First-principles data

*MoOBr → *MoBr + *O on Mo₅Si₃(110) (Si-terminated) by rev-vdW-DF2 (remark: the saddle has no imaginary mode on a rigid slab) → d(Mo–O) at the transition state for the bond being cleaved 3.36 Å, Bader charge on the adsorbate in the transition state (net) -0.97 e, ZPE correction to the forward barrier -0.01 eV